- the gas-phase ion-pair formation e⁻ + Ru(MeCp)H → RuH⁺ + MeCp⁻ + e⁻: r2SCAN-D4//ωB97X-D3(BJ) (remark: not checked against measurements; a ground state's spin is unsure) thermodynamic threshold energy at 0 K 10.47 eV
- reaction AlH2(EtCp)* → AlH2* + (EtCp)* on Al/Ir-terminated IrAl(110): harmonic transition-state theory on RPBE//rev-vdW-DF2 (remark: a bond is so stretched that an adsorbate may be little more than its pieces; the path may rise further; only an estimate, as no saddle converged) log10 of the reverse rate coefficient in s⁻¹ per surface site at 300 °C, for unit coverages of the reacting species 7.6
- Cl–Sb pair (neutral atoms, isolated), lowest-energy state found, separate α and β spatial orbitals: scalar-relativistic r2SCAN 2M_S at R = 0.6 Å 2, 2M_S at R = 0.7 Å 2, 2M_S at R = 0.8 Å 2, 2M_S at R = 0.9 Å 2, 2M_S at R = 1 Å 2, 2M_S at R = 1.1 Å 2
- gas-phase dissociative ionization e⁻ + Ta(iPr)Cl4 → Ta(iPr)Cl3⁺ (rearranged) + Cl + 2 e⁻: r2SCAN-D4//ωB97X-D3(BJ) (remark: not checked against measurements) thermodynamic threshold energy at 0 K 10.39 eV
- substitutional B on the S site in freestanding 2H-WS2 monolayer: r2SCAN+rVV10+SOC (remark: such values missed their lab check) (0/1+) defect level above the top of the valence band -0.33 eV, donor ionization energy (0/1+) 2.04 eV, vacuum-aligned ε(+1/0) -6.05 eV, acceptor ionization energy (1-/0) 0.57 eV, (1-/0) defect level below the bottom of the conduction band 1.15 eV, vacuum-aligned ε(0/-1) -5.16 eV
- gaseous Fe(PF3), name: (trifluorophosphine)iron: r2SCAN-D4//ωB97X-D3(BJ) (remark: not checked against measurements) VDE of the anion 1.16 eV
- magnesium oxide (MgO) [#225], B interstitial, defects of charge +3 at 1×10²⁰ cm⁻³, 300 K, single-mode relaxation time approximation, no scattering by free electrons or holes: PBEsol (partly with r2SCAN force constants) + T-matrix and Boltzmann transport (remark: the same calculation in r2SCAN missed its lab check on dopants that give free carriers; the defect's scattering is probably a little low) frequency at which the cumulative κ_L reaches 50% of its total 5.2 THz, MFP at the 50% point of the phonon thermal conductivity accumulation function 31 nm
- one Ir atom on free-standing pristine monolayer h-BN, at 2% biaxial tension: r2SCAN+rVV10 (remark: not checked against measurements; assumes that the spin changes freely) permeation barrier across the sheet, referenced to the landing site 4.39 eV
- Mo–Hg pair (neutral atoms, isolated), lowest-energy electronic solution found: scalar-relativistic r2SCAN highest occupied one-electron energy level at an internuclear separation of 0.9 Å -4.07 eV, highest occupied one-electron energy level at an internuclear separation of 1 Å -3.09 eV, highest occupied one-electron energy level at an internuclear separation of 1.1 Å -3.38 eV, highest occupied one-electron energy level at an internuclear separation of 1.2 Å -3.55 eV, highest occupied one-electron energy level at an internuclear separation of 1.3 Å -4.48 eV, highest occupied one-electron energy level at an internuclear separation of 1.4 Å -4.37 eV
- monoclinic (P21/c) Hf0.5Zr0.5O2 with Sc on 6.25% of the cation sites and compensating vacancies on 1.56% of the O sites, clamped to the polar phase's (001) plane at -2% biaxial strain, in its own lowest orientation, one quasi-random Hf15Zr15Sc2O63 cell: LDA (remark: not checked against measurements) minimum pseudocubic lattice parameter 4.896 Å, b_pc (a_pc ≤ b_pc ≤ c_pc) 5.083 Å, largest of the three pseudocubic cell lengths 5.312 Å
- bulk AlF3 [R-3c], etch reaction AlF3(s) + 2 NMe3(g) → AlF3(NMe3)2(g): HSE06-D3(BJ)//r2SCAN+rVV10 (remark: only r2SCAN+rVV10 has a lab check's verdict) overall energy of reaction per atom etched 0.20 eV
- surface reaction Al(CH3CH(CH2)CH3)2Cl(ads) → Al(CH3CH(CH2)CH3)Cl(ads) + CH3CH(CH2)CH3(ads) on Al3Ti(110) with Al termination: RPBE//rev-vdW-DF2 (remark: the saddle has no imaginary mode on a rigid slab) forward barrier E_a,fwd, referenced to the adsorbed reactant 0.09 eV, transition-state energy relative to the gas-phase reactant 0.11 eV
- (101) surface of α-cristobalite SiO2 with a single-silanol density of 4.9 nm⁻², C atom (in C13H17HfO4; bonded to 3 C and Hf) of the adsorbed product of the step O-Hf(MeCp)2(OMe)* + O3 → O-Hf(MeCp)(OMe)(MeCpO3)* (earlier: Hf(MeCp)2Me(OMe) binds at O-H and loses Me as CH4), θ = 0.61 nm⁻²: HSE06 ΔSCF on r2SCAN+rVV10 geometries (remark: not checked against measurements; the product may have lower forms) core-level C 1s binding-energy shift (relative to C bonded to 3 C and Hf in gaseous Hf(MeCp)2Me(OMe)) 0.59 eV
- rupture of the silicon-silicon dimer bond of Si(OH)-Si by the aqueous HF2⁻ anion in a model silicon cluster (a nine-atom cage taken from Si(100) and passivated with hydrogen), extra explicit waters: 3, etchant: 1 M, mechanism: associative: r2SCAN-D4/SMD//B3LYP-D4 (remark: this method missed its lab check) relative Gibbs energy of the post-reaction complex (25 °C, separated reactants as zero) -74.3 kJ mol⁻¹
- molybdenum (Mo) [#229], Sb on Mo's site at the 1/2⟨111⟩ 71° mixed dislocation, dislocation with b = 1/2⟨111⟩ lying along ⟨111⟩ in the (110) slip plane, defect–image distance 8.1 Å along the line: r2SCAN on PBEsol geometries (remark: this method missed its lab check in other metals) segregation energy to the dislocation, sign chosen so that positive means attraction 1.00 eV
- amorphous In-Ga-Zn oxide (In:Ga:Zn = 4:1:1), O atom (bonded to 3 In and 1 Ga at 1.87 to 2.41 Å), defect-free, quenched sample 3: r2SCAN with semicore states (remark: such values missed their lab check; a learned potential made the glass) ¹⁷O QCC (C_Q) 3.49 MHz
- interstitial H in amorphous In-Ga-Zn-O with an In:Ga:Zn atomic ratio of 10:1:1, mean across samples: r2SCAN + transition-state theory (remark: a learned potential made the glass; the activation energy is too high, to judge by measurements) log10 D (cm²/s) at 100 °C, q = +1 -19.2, log10 D (cm²/s) at 200 °C, q = +1 -15.4, log10 D (cm²/s) at 300 °C, q = +1 -12.9, log10 D (cm²/s) at 400 °C, q = +1 -11.2
- addition channel of the gas-phase MoOF4 + SiH4 reaction leading to MoH(SiH3O)F4: CCSD(T)//ωB97X-D3(BJ) (remark: not checked against measurements; its basis overbinds saddles with such heavy atoms, so the barrier is probably too low) singlet TS enthalpy relative to isolated reactants (T = 298 K) 141.5 kJ mol⁻¹
- lutetium-doped wurtzite AlN (8.33% of cation sites), (0001) film, equibiaxial strain -3%, one SQS realization (Al44Lu4N48), single polarization domain: LDA (remark: not checked against measurements) elastic constant C11 402 GPa, elastic constant C12 182 GPa, elastic constant C13 131 GPa, elastic constant C33 400 GPa, elastic constant C44 89 GPa
- wet-etch step in which H3PO4 in water breaks the Ge-O bond of the GeO2 cluster model GeCl(OH)2-OGeH3, extra explicit waters: 3, etchant: 1 M, mechanism: associative: ωB97M-V/SMD//B3LYP-D4 (remark: this method missed its lab check; rough, as its top isn't a saddle) ΔG‡ component at 25 °C from the electronic energy in vacuum -56.3 kJ mol⁻¹, continuum solvation term of the activation Gibbs energy ΔG‡ at 25 °C 20.4 kJ mol⁻¹, ZPE contribution to ΔG‡ at 25 °C 15.1 kJ mol⁻¹, thermal enthalpy contribution to the Gibbs free energy of activation at 25 °C -6.2 kJ mol⁻¹, ΔG‡ − ΔH‡ at 25 °C (entropic term, −TΔS‡) 69.6 kJ mol⁻¹
- zinc-blende GaAs [F-43m], Re on Ga's site, net spin 1 μB at charge +1 and 0 μB at charge 0: r²SCAN (remark: such values missed their lab check) E(q = +1, R_eq of q = 0) − E(q = +1, R_eq of q = +1) 0.06 eV, Huang–Rhys factor on the q = +1 potential energy surface, starting from the q = 0 structure 2.7, effective phonon energy ħΩ in charge state +1, along the +1/0 configuration coordinate 20 meV, E(q = 0, R_eq of q = +1) − E(q = 0, R_eq of q = 0) 0.06 eV, Huang–Rhys factor on the q = 0 potential energy surface, starting from the q = +1 structure 2.7, effective phonon energy ħΩ in charge state 0, along the +1/0 configuration coordinate 21 meV
- gas-phase dissociative ionization e⁻ + Ir(acac)(CO)2 → Ir(CO)2 + acac⁺ (rearranged) + 2 e⁻, acac: acetylacetonato: ωB97M-V//ωB97X-D3(BJ) (remark: not checked against measurements) thermodynamic threshold energy at 0 K 12.64 eV
- non-crystalline Al2O3 on the (-201) plane of beta-phase Ga2O3, O atom (bonded to 3 Al at 1.76 to 1.93 Å; 5.0 Å into the amorphous Al2O3 from the interface) in a stack: r2SCAN ΔSCF on HSE06 geometries (remark: atoms' shifts narrowly missed their lab check; one small model of the interface; the glass has partly ordered; includes this model's interface dipole) O 1s core-electron binding energy (CEBE) minus its mean inside the β-Ga2O3 0.11 eV
- gas-phase reaction Hf(NHMe)(NMe2)3 → HfH(NMe2)3 + HN=CH2: PBE0-D3(BJ) (remark: not checked against measurements) heat of reaction at 298 K (ΔH, negative if exothermic) 208.7 kJ mol⁻¹, reaction entropy change at 298 K, 1 bar 145 J/(mol K)